DFT results

MACE-MPA-0 (machine-learned potential) gives AlGaO3 (space group R3c, No. 161) (+2.4% uniaxial deformation along [0001], cell otherwise fixed) a strain energy of 5.909 meV atom⁻¹ and a uniaxial stress (+ tensile, − compressive) of 8.355 GPa.
LDA (VWN) gives PtZrGe (space group F-43m, No. 216) a hole effective mass mh* harmonically averaged over directions of 0.385 m0.
PBE gives Pd6ZrCaB (space group P4mm, No. 99) (remark: doubtful) a density of states within about 0.2 eV of the Fermi energy of 0.297 states/eV per atom.
GFN1-xTB (tight binding) gives rock-salt TiN (-3.6% uniaxial deformation along [111], cell otherwise fixed) a min. optical phonon freq. at Γ (imag. as negative) of 318.3 cm^-1.
LDA gives Ga2NiRu (space group P4/mmm, No. 123) a stiffness matrix element C13 of 162.8 GPa, a stiffness matrix element C33 of 339.9 GPa, a stiffness matrix element C44 of 93.79 GPa, a Voigt-Reuss-Hill Poisson ratio ν_VRH of 0.323, an aggregate compressional wave velocity VP of 5.760 km/s and a polycrystalline transverse sound velocity of 2.947 km/s.
PBE predicts that Al2YLaO6 (space group R32, No. 155) has a cell volume per atom of 10.8 Å3/atom.
rev-vdW-DF2 predicts that Ga3B3N4P2 (space group P3m1, No. 156) has a density of states within about 0.4 eV of the Fermi energy of 0.236 states/eV per atom.
PBEsol gives In2GaAlSe6 (space group R3) a ΔHf of -0.54 eV per atom.
PBEsol predicts that Al2GeSiO7 (space group Cm) has a cell volume per atom of 10.5 Å3/atom.
PET-OMAD-S (machine-learned potential) gives YSc2Al2N5 (space group R3m) (R3m order with 30% unlike pairs) a cell volume per atom of 10.6 Å3/atom.
PBE+D3 gives ordered In0.4Ga0.6As (space group C2, No. 5) a ΔHf of -0.32 eV per atom.
r2SCAN+D3(BJ)-ATM gives Zn2CdTe3 (space group I-4m2, No. 119) (remark: without LO-TO splitting) a highest phonon wavenumber at q = 0 (without LO–TO splitting) of 187 cm^-1.